Calculations on Ga3Nb (space group I4/mmm) (uniaxial strain ∥ [001]: +1.6%) with BEEF-vdW (remark: doubtful) yield a Drude plasma energy (mean over directions) of 2.222 eV and a Drude plasma energy (along c) of 2.366 eV.
With PET-OMat-S (machine-learned potential), we obtain for HgAs2 (space group Pna21) a shear modulus (Hill average) of 16.45 GPa, a Young's modulus (Hill average) of 42.96 GPa, a highest zone-centre vibration of the computed cell of 240.9 cm⁻¹, a Poisson's ratio (Hill average) of 0.306, a longitudinal speed of sound in a polycrystal of 2.972 km/s and a transverse speed of sound in a polycrystal of 1.571 km/s.
Calculations on Na2ZnSnSe4 (space group I-42m) with r2SCAN meta-GGA yield a density of 3.968 g/cm³, a mean distance to the nearest neighbour of 2.578 Å, a lattice constant a of 5.747 Å, a lattice constant c of 13.84 Å and a mean distance from Se to its 4 nearest neighbours of 2.675 Å.
Calculations on AuNi5 (space group P4/mmm) with HSE06 hybrid DFT (remark: doubtful) yield a lowest optical phonon at the zone centre (negative if imaginary) of -300.7 cm⁻¹.